* first intermediate in the aqueous cleavage of the Sn-O bond of Sn(CH3)(OH)2-OSn(OH)2CH3 (a cluster model of a tin-oxo resist) by HF2⁻, 3 further explicit waters, etchant at 1 mol/L, a path on which the metal first binds the new group; at this point: with the bond whole and a new group other than water on the metal: ωB97M-V/SMD//B3LYP-D4 Sn-O Wiberg bond order (bond to the leaving group) 0.34, intrinsic atomic orbital charge on the leaving O -0.89 e, Sn-F Wiberg bond order (new bond) 0.42